Computed values

[r²SCAN+rVV10] bilayer MoSSe: normal stiffness = 73.0 GPa/nm, tangential stiffness = 23.8 GPa/nm, interlayer distance between facing atomic planes = 3.182 Å
[r²SCAN with HSE06 band edges] Ta2C/6H-SiC(0001) interface (remark: this method failed its lab check): Ec − EF at the interface = 0.05 eV, EF − Ev at the interface = 2.86 eV
[r²SCAN] Ca5Ge3/Ge(111) interface: specific interfacial energy = 0.25 J/m2
[r²SCAN+rVV10 with HSE06 band edges] P2_12_12_1 BeO2H2(001)/F-43m BAs(110) heterojunction: ΔEv (BeO2H2 relative to BAs) = -4.82 eV, ΔEc (BeO2H2 relative to BAs) = 1.03 eV